Calculated properties

magnesium carbonate (MgCO3) (space group P321) by r2SCAN (remark: signs depend on the cell's orientation) -> electro-optical coefficient r11 -0.45 pm/V, electro-optical coefficient r41 0.34 pm/V
Mg2(PO4)Cl (space group Pna21) by r2SCAN (remark: signs depend on the cell's orientation) -> electro-optical coefficient r23 -0.66 pm/V, electro-optical coefficient r33 0.51 pm/V, electro-optical coefficient r42 -0.47 pm/V, electro-optical coefficient r13 -0.05 pm/V, electro-optical coefficient r51 0.00 pm/V
delta1-lithium zinc phosphate by r2SCAN (remark: signs depend on the cell's orientation) -> electro-optical coefficient r23 -1.00 pm/V, electro-optical coefficient r51 0.89 pm/V, electro-optical coefficient r42 -0.83 pm/V, electro-optical coefficient r13 0.81 pm/V, electro-optical coefficient r33 -0.01 pm/V
Ca2ZrF8 (space group I-42m) by r2SCAN (remark: signs depend on the cell's orientation) -> electro-optical coefficient r41 0.80 pm/V, electro-optical coefficient r63 0.77 pm/V
ordered inverse spinel magnesium orthotitanate by r2SCAN (remark: signs depend on the cell's orientation) -> electro-optical coefficient r41 -0.34 pm/V
BaGa2As2O7 (space group R32) by r2SCAN (remark: signs depend on the cell's orientation) -> electro-optical coefficient r11 2.22 pm/V, electro-optical coefficient r41 -0.28 pm/V
Bi6TiV2O16 (space group C2) by r2SCAN (remark: signs depend on the cell's orientation) -> electro-optical coefficient r32 5.01 pm/V, electro-optical coefficient r43 4.90 pm/V, electro-optical coefficient r61 3.41 pm/V, electro-optical coefficient r22 2.70 pm/V, electro-optical coefficient r63 2.47 pm/V, electro-optical coefficient r12 -1.74 pm/V
CaSc2ZrO6 (space group R3) by r2SCAN (remark: signs depend on the cell's orientation) -> electro-optical coefficient r33 2.27 pm/V, electro-optical coefficient r11 -2.27 pm/V, electro-optical coefficient r51 -1.36 pm/V, electro-optical coefficient r22 -0.81 pm/V, electro-optical coefficient r13 -0.36 pm/V, electro-optical coefficient r41 -0.29 pm/V
RhNbO4 (space group I41md) by r2SCAN (remark: signs depend on the cell's orientation) -> electro-optical coefficient r51 -8.90 pm/V, electro-optical coefficient r33 -2.88 pm/V, electro-optical coefficient r13 2.49 pm/V
Ca2YBiO6 (space group R3) by r2SCAN (remark: signs depend on the cell's orientation) -> electro-optical coefficient r33 2.75 pm/V, electro-optical coefficient r22 -2.35 pm/V, electro-optical coefficient r13 -2.21 pm/V, electro-optical coefficient r51 -1.18 pm/V, electro-optical coefficient r11 -0.57 pm/V, electro-optical coefficient r41 0.23 pm/V
Ba2Zn2O2TeSe (space group P3m1) by r2SCAN (remark: signs depend on the cell's orientation) -> electro-optical coefficient r33 -3.17 pm/V, electro-optical coefficient r51 -0.29 pm/V, electro-optical coefficient r13 -0.24 pm/V, electro-optical coefficient r22 0.16 pm/V
Sr4BiNTe (space group I4mm) by r²SCAN and r²SCAN+rVV10 (remark: signs depend on the cell's orientation) -> electro-optical coefficient r13 2.83 pm/V, electro-optical coefficient r33 0.51 pm/V, electro-optical coefficient r51 0.28 pm/V